Simulation summary

Sc2Zr3N4 (space group C2/m), (101) surface by DFT-r2SCAN => surface energy 1.59 J/m2